diamond cubic Si (space group Fd-3m), C on Si's site next to Pt on Si's site by HSE06 → M_tot (q = 0) 0 Bohr magnetons, M_tot (q = -1) 1 Bohr magnetons
Ca3AsN (space group Pm-3m), (100) surface, ending in half a plane of Ca2N over CaAs, from the bulk band edges by r2SCAN → ionization potential 2.2 eV